clean TiN(100), reaction Hf(OtBu)4 → Hf(OtBu)3* + OtBu* (Hf(OtBu)4 = tetrakis(tert-butoxo)hafnium), 1.78 nm² supercell
functional: RPBE//r2SCAN+rVV10
remark: not checked against measurements
reaction energy to the adsorbed products, relative to the separated reactants: 1.91 eV

amorphous SiO$_2$ with 4.1 OH/nm², reaction O-H* + RuCpEt(CO)2 → O-RuEt(CO)2* + CpH (RuCpEt(CO)2 = dicarbonyl(cyclopentadienyl)(ethyl)ruthenium) at a full inhibitor layer of acetic acid (bound by AcOH + OH* → C2H3O2* + H2O; 3.4 per nm²), 1.45 nm² supercell
functional: rev-vdW-DF2//r2SCAN+rVV10
remark: not checked against measurements; one patch of a glass that a learned potential made; the slab has a lower form
apparent barrier (transition state vs. separated reactants): 1.89 eV
ΔE‡ (from the adsorbed state): 2.54 eV
inhibitor-induced shift in transition-state energy (inhibited minus uninhibited surface, each at its best site): 1.45 eV
reaction energy to the adsorbed products, relative to the separated reactants: 0.89 eV
overall energy change of reaction from isolated reactants to isolated products: 1.00 eV

clean W(110) surface, trimethylaluminium adsorbed on a full inhibitor layer of butanethiol (bound by BuSH → C4H9S* + ½ H2; 6.1 per nm²), lateral cell area 1.48 nm², under 10 Pa of gas
functional: transition-state theory on rev-vdW-DF2//r2SCAN+rVV10
remark: not checked against measurements; with estimated vibrations
log10 of the equilibrium site occupancy (fraction of sites) by the intact molecule at 250 °C, neglecting reactions: -9.8

amorphous HfO$_2$ with 6.7 OH/nm², tetrakis(ethylmethylamido)hafnium adsorbed on a full inhibitor layer of ethanol (bound by EtOH + OH* → C2H5O* + H2O; 5.9 per nm²), less one molecule per cell,, 1.19 nm² supercell
functional: r2SCAN+rVV10
remark: not checked against measurements; crowded by its periodic images; one patch of a glass that a learned potential made
E$_{ads}$ of the molecule (negative = bound): -0.98 eV

clean Ru(0001) surface, reaction CCTBA → C12H9Co2O6* + H* (by C-H scission; CCTBA = dicobalt hexacarbonyl tert-butylacetylene) at a full inhibitor layer of aniline (bound by aniline → C6H6N* + ½ H2; 1.9 per nm²), lateral cell area 1.57 nm², under 10 Pa of gas
functional: transition-state theory on optB88-vdW//r2SCAN+rVV10
remark: not checked against measurements; from a constrained structure, not a true saddle; other bonds change too; the inhibitors move aside, over an unknown barrier; the top may be a constrained point on the way into the layer; with estimated vibrations
base-10 logarithm of the per-site net rate in s⁻¹ at 150 °C, assuming no competing reactions: 4.1
base-10 logarithm of the per-site net rate in s⁻¹ at 250 °C, assuming no competing reactions: 3.4
base-10 logarithm of the per-site net rate in s⁻¹ at 350 °C, assuming no competing reactions: 2.1